Relaxed structures from a DFT study of Y on Ga's site at the threading edge (a-type) dislocation in GaN (P63mc)

They can include metastable forms and reference structures, such as a clean host or a free molecule. Learned potentials proposed many of the starting structures, and made any amorphous part.

The defect in the perfect supercell (Ga335N336Y, charge +2), relaxed in r2SCAN:
672
Lattice="17.5099 -19.2996 0 20.6935 19.2996 0 0 0 10.3674" pbc="T T T"
N 22.291 -14.7 1.946
N 11.139 -11.945 1.948
N 14.319 -11.937 1.95
N 17.51 -11.939 1.945
N 20.702 -11.937 1.95
N 23.882 -11.944 1.948
N 9.549 -9.189 1.948
N 12.73 -9.184 1.948
N 15.917 -9.184 1.947
N 19.104 -9.184 1.947
N 22.29 -9.183 1.948
N 25.472 -9.188 1.948
N 7.959 -6.435 1.948
N 11.141 -6.43 1.948
N 14.326 -6.429 1.948
N 17.511 -6.429 1.948
N 20.695 -6.429 1.948
N 23.88 -6.429 1.948
N 27.061 -6.433 1.948
N 30.243 -6.436 1.948
N 6.37 -3.68 1.947
N 9.552 -3.676 1.948
N 12.736 -3.674 1.948
N 15.919 -3.673 1.948
N 19.102 -3.673 1.948
N 22.286 -3.674 1.948
N 25.469 -3.675 1.948
N 28.651 -3.677 1.948
N 31.833 -3.68 1.947
N 4.782 -0.922 1.945
N 7.964 -0.919 1.948
N 11.146 -0.918 1.948
N 14.329 -0.918 1.948
N 17.511 -0.917 1.948
N 20.693 -0.917 1.948
N 23.876 -0.918 1.948
N 27.058 -0.918 1.948
N 30.239 -0.92 1.947
N 33.422 -0.923 1.945
N 6.379 1.841 1.95
N 9.559 1.84 1.948
N 12.739 1.839 1.948
N 15.92 1.839 1.948
N 19.102 1.839 1.948
N 22.284 1.839 1.948
N 25.465 1.839 1.948
N 28.645 1.839 1.948
N 31.824 1.84 1.95
N 7.964 4.598 1.948
N 11.146 4.596 1.948
N 14.328 4.595 1.948
N 17.511 4.595 1.948
N 20.693 4.595 1.948
N 23.875 4.595 1.948
N 27.057 4.595 1.948
N 30.24 4.597 1.948
N 33.423 4.598 1.946
N 9.554 7.354 1.948
N 12.736 7.351 1.948
N 15.919 7.35 1.948
N 19.102 7.35 1.948
N 22.284 7.35 1.948
N 25.467 7.351 1.948
N 28.65 7.352 1.948
N 11.144 10.109 1.948
N 14.326 10.105 1.948
N 17.509 10.105 1.948
N 20.693 10.105 1.948
N 23.877 10.105 1.948
N 27.06 10.106 1.948
N 15.915 12.859 1.948
N 19.101 12.86 1.948
N 22.285 12.86 1.948
N 25.471 12.859 1.948
N 17.506 15.611 1.95
N 20.693 15.616 1.946
N 23.881 15.612 1.95
N 15.919 -14.696 1.952
N 19.102 -14.696 1.952
N 1.598 -0.923 1.952
N 36.605 -0.923 1.952
N 3.19 1.834 1.952
N 35.014 1.834 1.952
N 17.51 -17.461 2.132
Ga 14.322 -15.621 2.58
Ga 17.51 -15.603 2.64
Ga 20.697 -15.62 2.58
Ga 12.731 -12.862 2.587
Ga 15.915 -12.852 2.585
Ga 19.105 -12.852 2.586
Ga 22.29 -12.862 2.587
Ga 11.141 -10.106 2.587
Ga 14.323 -10.099 2.588
Ga 17.51 -10.101 2.586
Ga 20.697 -10.099 2.588
Ga 23.88 -10.105 2.587
Ga 27.062 -10.108 2.587
Ga 9.551 -7.351 2.587
Ga 28.651 -7.353 2.587
Ga 12.733 -7.346 2.587
Ga 15.918 -7.346 2.587
Ga 19.103 -7.346 2.587
Ga 22.287 -7.346 2.587
Ga 25.469 -7.35 2.587
Ga 4.781 -4.602 2.588
Ga 7.962 -4.596 2.587
Ga 11.144 -4.592 2.587
Ga 14.327 -4.591 2.587
Ga 17.511 -4.591 2.587
Ga 20.694 -4.591 2.587
Ga 23.877 -4.592 2.587
Ga 27.059 -4.594 2.587
Ga 30.241 -4.597 2.587
Ga 3.193 -1.847 2.586
Ga 6.373 -1.84 2.586
Ga 9.555 -1.837 2.587
Ga 12.737 -1.836 2.587
Ga 15.919 -1.836 2.587
Ga 19.102 -1.835 2.587
Ga 22.284 -1.836 2.587
Ga 25.467 -1.836 2.587
Ga 28.648 -1.839 2.587
Ga 31.83 -1.841 2.586
Ga 35.01 -1.848 2.585
Ga 1.608 0.91 2.64
Ga 4.788 0.916 2.586
Ga 7.968 0.919 2.588
Ga 11.148 0.92 2.587
Ga 14.329 0.92 2.587
Ga 17.511 0.921 2.587
Ga 20.693 0.92 2.587
Ga 23.874 0.92 2.587
Ga 27.055 0.92 2.587
Ga 30.235 0.918 2.588
Ga 33.415 0.916 2.585
Ga 36.595 0.91 2.64
Ga 6.372 3.679 2.587
Ga 9.555 3.678 2.587
Ga 12.737 3.677 2.587
Ga 15.919 3.677 2.587
Ga 19.102 3.677 2.587
Ga 22.284 3.677 2.587
Ga 25.466 3.677 2.587
Ga 28.648 3.677 2.587
Ga 31.831 3.679 2.587
Ga 7.962 6.436 2.587
Ga 11.144 6.434 2.587
Ga 14.327 6.433 2.587
Ga 17.51 6.433 2.587
Ga 20.693 6.432 2.587
Ga 23.876 6.433 2.587
Ga 27.059 6.434 2.587
Ga 30.242 6.435 2.587
Ga 12.734 9.189 2.587
Ga 15.918 9.188 2.587
Ga 19.101 9.188 2.587
Ga 22.285 9.188 2.587
Ga 25.468 9.189 2.587
Ga 28.652 9.19 2.587
Ga 14.323 11.943 2.587
Ga 17.509 11.943 2.587
Ga 20.693 11.943 2.587
Ga 23.878 11.944 2.587
Ga 27.063 11.944 2.587
Ga 15.912 14.697 2.588
Ga 19.101 14.699 2.587
Ga 22.286 14.699 2.587
Ga 20.693 17.457 2.58
N 14.32 -15.62 4.532
N 20.7 -15.62 4.532
N 12.732 -12.864 4.54
N 15.915 -12.853 4.537
N 19.105 -12.853 4.537
N 22.289 -12.863 4.54
N 11.142 -10.108 4.539
N 14.324 -10.101 4.54
N 17.511 -10.102 4.539
N 20.697 -10.1 4.54
N 23.879 -10.107 4.539
N 27.061 -10.109 4.54
N 9.552 -7.352 4.539
N 25.469 -7.351 4.539
N 28.651 -7.354 4.539
N 12.734 -7.348 4.539
N 15.919 -7.347 4.539
N 19.103 -7.347 4.539
N 22.287 -7.347 4.539
N 4.781 -4.602 4.54
N 7.963 -4.597 4.539
N 11.145 -4.594 4.539
N 14.328 -4.592 4.539
N 17.511 -4.592 4.539
N 20.694 -4.592 4.539
N 23.877 -4.593 4.539
N 27.059 -4.596 4.539
N 30.241 -4.598 4.539
N 3.193 -1.848 4.537
N 6.373 -1.841 4.539
N 9.555 -1.839 4.539
N 12.737 -1.837 4.539
N 15.92 -1.837 4.539
N 19.102 -1.836 4.539
N 22.285 -1.837 4.539
N 25.467 -1.838 4.539
N 28.648 -1.84 4.539
N 31.831 -1.842 4.539
N 35.01 -1.849 4.536
N 4.789 0.915 4.537
N 7.968 0.918 4.54
N 11.148 0.919 4.54
N 14.329 0.919 4.54
N 17.511 0.919 4.54
N 20.693 0.919 4.539
N 23.875 0.919 4.539
N 27.056 0.918 4.539
N 30.236 0.917 4.539
N 33.415 0.915 4.536
N 6.372 3.678 4.54
N 9.554 3.676 4.54
N 12.737 3.676 4.54
N 15.919 3.676 4.54
N 19.102 3.676 4.54
N 22.284 3.676 4.539
N 25.467 3.676 4.539
N 28.649 3.676 4.539
N 31.832 3.677 4.54
N 7.962 6.434 4.54
N 11.144 6.433 4.54
N 14.327 6.432 4.54
N 17.51 6.432 4.54
N 20.693 6.432 4.54
N 23.876 6.432 4.539
N 27.059 6.432 4.539
N 30.242 6.434 4.539
N 12.734 9.188 4.54
N 15.918 9.188 4.54
N 19.101 9.187 4.54
N 22.285 9.187 4.54
N 25.469 9.188 4.539
N 28.653 9.189 4.539
N 14.323 11.943 4.54
N 17.509 11.943 4.539
N 20.693 11.943 4.54
N 23.878 11.943 4.539
N 27.063 11.943 4.539
N 15.912 14.697 4.54
N 19.101 14.698 4.54
N 22.286 14.699 4.54
N 20.694 17.453 4.532
N 17.51 -15.607 4.591
N 1.606 0.911 4.591
N 36.598 0.91 4.591
Ga 17.51 -17.462 5.208
Ga 15.902 -14.689 5.178
Ga 19.119 -14.689 5.178
Ga 22.291 -14.702 5.179
Ga 11.14 -11.946 5.179
Ga 14.321 -11.939 5.177
Ga 17.51 -11.941 5.179
Ga 20.699 -11.938 5.177
Ga 23.881 -11.945 5.179
Ga 9.55 -9.191 5.179
Ga 12.732 -9.186 5.178
Ga 15.918 -9.185 5.178
Ga 19.103 -9.185 5.178
Ga 22.289 -9.185 5.178
Ga 25.471 -9.189 5.179
Ga 7.96 -6.436 5.178
Ga 11.142 -6.432 5.178
Ga 14.326 -6.43 5.178
Ga 17.511 -6.43 5.178
Ga 20.695 -6.43 5.179
Ga 23.879 -6.431 5.179
Ga 27.061 -6.434 5.179
Ga 30.243 -6.437 5.179
Ga 6.371 -3.68 5.178
Ga 9.553 -3.677 5.178
Ga 12.736 -3.675 5.179
Ga 15.919 -3.675 5.179
Ga 19.102 -3.674 5.179
Ga 22.286 -3.675 5.179
Ga 25.469 -3.676 5.179
Ga 28.651 -3.678 5.178
Ga 31.833 -3.681 5.178
Ga 1.597 -0.943 5.178
Ga 4.781 -0.923 5.179
Ga 7.964 -0.921 5.178
Ga 11.146 -0.919 5.179
Ga 14.329 -0.919 5.179
Ga 17.511 -0.919 5.179
Ga 20.694 -0.919 5.179
Ga 23.876 -0.919 5.179
Ga 27.058 -0.92 5.178
Ga 30.24 -0.922 5.178
Ga 33.423 -0.924 5.179
Ga 36.606 -0.943 5.178
Ga 3.206 1.844 5.179
Ga 6.378 1.838 5.177
Ga 9.558 1.838 5.179
Ga 12.739 1.838 5.179
Ga 15.92 1.838 5.179
Ga 19.102 1.838 5.179
Ga 22.284 1.838 5.179
Ga 25.465 1.837 5.179
Ga 28.646 1.837 5.178
Ga 31.826 1.837 5.177
Ga 34.998 1.843 5.178
Ga 7.964 4.596 5.179
Ga 11.146 4.595 5.179
Ga 14.328 4.594 5.179
Ga 17.511 4.594 5.179
Ga 20.693 4.594 5.179
Ga 23.876 4.594 5.179
Ga 27.058 4.594 5.179
Ga 30.24 4.595 5.179
Ga 33.423 4.597 5.178
Ga 15.919 7.35 5.179
Ga 19.102 7.349 5.179
Ga 22.285 7.349 5.179
Ga 25.468 7.35 5.179
Ga 9.553 7.352 5.179
Ga 12.736 7.35 5.179
Ga 28.651 7.351 5.178
Ga 11.143 10.108 5.179
Ga 14.326 10.105 5.179
Ga 17.51 10.105 5.179
Ga 20.693 10.105 5.179
Ga 23.877 10.105 5.179
Ga 27.061 10.105 5.179
Ga 15.916 12.859 5.178
Ga 19.101 12.86 5.179
Ga 22.286 12.86 5.179
Ga 25.471 12.859 5.178
Ga 17.505 15.612 5.177
Ga 20.694 15.616 5.179
Ga 23.882 15.613 5.177
N 15.892 -14.681 7.12
N 19.128 -14.681 7.12
N 22.294 -14.699 7.133
N 11.138 -11.944 7.131
N 14.317 -11.934 7.128
N 17.51 -11.94 7.133
N 20.703 -11.933 7.128
N 23.883 -11.943 7.131
N 9.549 -9.189 7.131
N 12.729 -9.183 7.13
N 15.917 -9.184 7.131
N 19.104 -9.183 7.131
N 22.291 -9.182 7.13
N 25.472 -9.187 7.131
N 7.96 -6.435 7.131
N 11.141 -6.43 7.131
N 14.326 -6.429 7.131
N 17.511 -6.429 7.131
N 20.695 -6.429 7.131
N 23.88 -6.429 7.131
N 27.061 -6.432 7.131
N 30.243 -6.436 7.131
N 6.37 -3.68 7.131
N 9.553 -3.676 7.131
N 12.736 -3.674 7.131
N 15.919 -3.673 7.131
N 19.102 -3.673 7.131
N 22.286 -3.673 7.131
N 25.469 -3.674 7.131
N 28.65 -3.677 7.131
N 31.832 -3.681 7.131
N 1.598 -0.953 7.12
N 36.605 -0.954 7.12
N 4.781 -0.922 7.133
N 7.964 -0.919 7.131
N 11.146 -0.918 7.131
N 14.329 -0.918 7.131
N 17.511 -0.917 7.131
N 20.693 -0.917 7.131
N 23.876 -0.918 7.131
N 27.058 -0.919 7.131
N 30.239 -0.92 7.131
N 33.423 -0.923 7.132
N 3.217 1.85 7.12
N 6.383 1.84 7.129
N 9.56 1.84 7.13
N 12.74 1.839 7.131
N 15.92 1.839 7.131
N 19.102 1.839 7.131
N 22.283 1.839 7.131
N 25.464 1.839 7.131
N 28.643 1.839 7.13
N 31.82 1.839 7.128
N 34.987 1.849 7.12
N 7.966 4.598 7.131
N 11.147 4.596 7.131
N 14.329 4.595 7.131
N 17.511 4.595 7.131
N 20.693 4.595 7.131
N 23.875 4.595 7.131
N 27.057 4.596 7.131
N 30.238 4.597 7.131
N 33.42 4.6 7.133
N 19.102 7.35 7.131
N 22.284 7.35 7.131
N 9.554 7.354 7.131
N 12.736 7.351 7.131
N 15.919 7.35 7.131
N 25.467 7.351 7.131
N 28.65 7.352 7.131
N 11.144 10.109 7.131
N 14.326 10.105 7.131
N 17.509 10.105 7.131
N 20.693 10.105 7.131
N 23.877 10.105 7.131
N 27.06 10.106 7.131
N 15.915 12.857 7.13
N 19.101 12.859 7.131
N 22.286 12.859 7.131
N 25.471 12.858 7.13
N 17.503 15.608 7.128
N 20.693 15.613 7.133
N 23.883 15.608 7.128
N 17.51 -17.461 7.209
Ga 17.51 -15.552 7.734
Ga 1.652 0.885 7.733
Ga 36.551 0.884 7.733
Ga 14.318 -15.618 7.774
Ga 20.701 -15.618 7.774
Ga 12.73 -12.86 7.769
Ga 22.29 -12.859 7.77
Ga 15.909 -12.845 7.772
Ga 19.111 -12.845 7.772
Ga 11.141 -10.105 7.77
Ga 14.322 -10.097 7.77
Ga 17.51 -10.099 7.77
Ga 20.699 -10.096 7.77
Ga 23.88 -10.104 7.77
Ga 27.062 -10.108 7.77
Ga 9.551 -7.351 7.77
Ga 28.651 -7.353 7.77
Ga 12.733 -7.345 7.77
Ga 15.918 -7.345 7.77
Ga 19.103 -7.345 7.77
Ga 22.288 -7.345 7.77
Ga 25.47 -7.349 7.771
Ga 4.782 -4.605 7.77
Ga 7.962 -4.596 7.77
Ga 11.144 -4.592 7.77
Ga 14.327 -4.591 7.771
Ga 17.511 -4.591 7.771
Ga 20.694 -4.591 7.771
Ga 23.877 -4.591 7.77
Ga 27.059 -4.594 7.77
Ga 30.24 -4.598 7.77
Ga 3.196 -1.856 7.772
Ga 35.007 -1.856 7.772
Ga 6.374 -1.841 7.77
Ga 9.555 -1.837 7.77
Ga 12.737 -1.836 7.771
Ga 15.92 -1.835 7.771
Ga 19.102 -1.835 7.771
Ga 22.284 -1.836 7.771
Ga 25.466 -1.836 7.77
Ga 28.648 -1.839 7.77
Ga 31.828 -1.842 7.77
Ga 4.797 0.918 7.772
Ga 7.971 0.92 7.77
Ga 11.149 0.92 7.77
Ga 14.33 0.921 7.771
Ga 17.511 0.921 7.771
Ga 20.693 0.921 7.771
Ga 23.874 0.92 7.771
Ga 27.054 0.92 7.77
Ga 30.232 0.919 7.77
Ga 33.406 0.918 7.772
Ga 6.375 3.679 7.77
Ga 9.556 3.678 7.771
Ga 12.737 3.677 7.771
Ga 15.919 3.677 7.771
Ga 19.102 3.677 7.771
Ga 22.284 3.677 7.771
Ga 25.466 3.677 7.77
Ga 28.648 3.677 7.77
Ga 31.829 3.678 7.769
Ga 7.963 6.436 7.77
Ga 11.145 6.434 7.771
Ga 14.327 6.433 7.771
Ga 17.51 6.432 7.771
Ga 20.693 6.432 7.771
Ga 23.876 6.433 7.77
Ga 27.058 6.434 7.77
Ga 30.241 6.435 7.77
Ga 12.734 9.189 7.771
Ga 15.917 9.188 7.771
Ga 19.101 9.188 7.77
Ga 22.285 9.188 7.77
Ga 25.468 9.188 7.77
Ga 28.652 9.19 7.77
Ga 14.323 11.942 7.77
Ga 17.508 11.942 7.771
Ga 20.693 11.943 7.77
Ga 23.878 11.943 7.77
Ga 27.063 11.943 7.77
Ga 15.911 14.694 7.77
Ga 19.099 14.697 7.77
Ga 22.288 14.697 7.77
Ga 20.693 17.452 7.774
N 36.397 0.794 9.65
N 14.327 -15.624 9.731
N 20.694 -15.623 9.731
N 17.51 -15.375 9.65
N 12.728 -12.86 9.723
N 22.292 -12.859 9.723
N 15.893 -12.804 9.723
N 19.128 -12.804 9.723
N 11.141 -10.106 9.723
N 14.317 -10.084 9.722
N 17.511 -10.088 9.722
N 20.704 -10.084 9.722
N 23.881 -10.105 9.723
N 27.062 -10.109 9.723
N 9.553 -7.353 9.723
N 25.469 -7.35 9.723
N 28.65 -7.355 9.723
N 12.732 -7.342 9.723
N 15.918 -7.342 9.723
N 19.104 -7.342 9.723
N 22.29 -7.341 9.723
N 4.791 -4.617 9.722
N 7.966 -4.6 9.723
N 11.146 -4.593 9.723
N 14.328 -4.591 9.723
N 17.511 -4.59 9.723
N 20.694 -4.59 9.723
N 23.877 -4.591 9.723
N 27.057 -4.596 9.723
N 30.237 -4.601 9.723
N 3.224 -1.892 9.723
N 34.979 -1.893 9.723
N 6.385 -1.848 9.722
N 9.56 -1.84 9.723
N 12.739 -1.837 9.723
N 15.92 -1.836 9.723
N 19.102 -1.836 9.723
N 22.284 -1.836 9.723
N 25.465 -1.838 9.723
N 28.644 -1.842 9.723
N 31.819 -1.849 9.722
N 1.806 0.794 9.65
N 4.842 0.91 9.723
N 7.986 0.916 9.722
N 11.155 0.919 9.723
N 14.331 0.919 9.723
N 17.512 0.92 9.723
N 20.692 0.92 9.723
N 23.872 0.919 9.723
N 27.049 0.918 9.723
N 30.218 0.915 9.722
N 33.362 0.909 9.723
N 6.376 3.679 9.723
N 9.557 3.677 9.723
N 12.738 3.676 9.723
N 15.92 3.676 9.723
N 19.102 3.675 9.723
N 22.284 3.676 9.723
N 25.465 3.676 9.723
N 28.647 3.676 9.723
N 31.828 3.678 9.723
N 7.964 6.436 9.723
N 11.145 6.433 9.723
N 14.327 6.432 9.723
N 17.51 6.431 9.723
N 20.693 6.431 9.723
N 23.876 6.432 9.723
N 27.058 6.433 9.723
N 30.24 6.434 9.723
N 12.733 9.187 9.723
N 15.917 9.186 9.723
N 19.101 9.186 9.723
N 22.285 9.186 9.723
N 25.469 9.187 9.723
N 28.653 9.188 9.723
N 14.32 11.938 9.723
N 17.508 11.94 9.723
N 20.693 11.94 9.723
N 23.879 11.941 9.723
N 27.067 11.938 9.723
N 15.902 14.682 9.722
N 19.099 14.694 9.723
N 22.287 14.694 9.723
N 20.694 17.46 9.731
Y 17.51 -17.462 10.294
Ga 22.294 -14.7 10.361
Ga 15.896 -14.631 10.36
Ga 19.124 -14.63 10.36
Ga 11.136 -11.945 10.362
Ga 14.305 -11.916 10.365
Ga 17.511 -11.925 10.358
Ga 20.715 -11.915 10.365
Ga 23.884 -11.944 10.362
Ga 9.549 -9.191 10.362
Ga 12.727 -9.178 10.363
Ga 15.916 -9.179 10.362
Ga 19.105 -9.179 10.362
Ga 22.295 -9.177 10.363
Ga 25.472 -9.189 10.362
Ga 7.961 -6.437 10.362
Ga 11.141 -6.429 10.362
Ga 14.326 -6.428 10.362
Ga 17.511 -6.428 10.362
Ga 20.696 -6.427 10.362
Ga 23.881 -6.428 10.363
Ga 27.061 -6.434 10.362
Ga 30.242 -6.439 10.362
Ga 6.375 -3.685 10.362
Ga 9.554 -3.677 10.362
Ga 12.736 -3.675 10.362
Ga 15.919 -3.674 10.362
Ga 19.103 -3.674 10.362
Ga 22.286 -3.674 10.362
Ga 25.468 -3.675 10.362
Ga 28.649 -3.679 10.362
Ga 31.829 -3.686 10.362
Ga 1.645 -0.976 10.36
Ga 36.559 -0.977 10.359
Ga 4.794 -0.931 10.358
Ga 7.97 -0.922 10.362
Ga 11.149 -0.919 10.362
Ga 14.33 -0.918 10.362
Ga 17.511 -0.918 10.362
Ga 20.693 -0.918 10.362
Ga 23.875 -0.919 10.362
Ga 27.055 -0.92 10.362
Ga 30.233 -0.923 10.362
Ga 33.409 -0.932 10.358
Ga 3.259 1.82 10.36
Ga 6.406 1.84 10.365
Ga 9.568 1.838 10.363
Ga 12.742 1.838 10.363
Ga 15.921 1.838 10.363
Ga 19.102 1.838 10.363
Ga 22.283 1.838 10.363
Ga 25.462 1.838 10.363
Ga 28.636 1.838 10.363
Ga 31.798 1.839 10.365
Ga 34.945 1.819 10.359
Ga 7.967 4.598 10.362
Ga 11.147 4.595 10.363
Ga 14.329 4.594 10.363
Ga 17.511 4.593 10.363
Ga 20.693 4.593 10.363
Ga 23.875 4.594 10.362
Ga 27.056 4.595 10.362
Ga 30.238 4.597 10.362
Ga 33.42 4.599 10.361
Ga 12.736 7.349 10.363
Ga 15.919 7.349 10.363
Ga 19.102 7.348 10.363
Ga 22.285 7.349 10.362
Ga 25.467 7.349 10.362
Ga 9.555 7.353 10.363
Ga 28.65 7.351 10.362
Ga 11.143 10.107 10.362
Ga 14.325 10.102 10.363
Ga 17.51 10.103 10.362
Ga 20.693 10.103 10.362
Ga 23.877 10.103 10.362
Ga 27.062 10.103 10.363
Ga 15.911 12.85 10.363
Ga 19.102 12.856 10.362
Ga 22.285 12.856 10.362
Ga 25.475 12.851 10.363
Ga 17.493 15.587 10.365
Ga 20.694 15.612 10.361
Ga 23.894 15.588 10.365
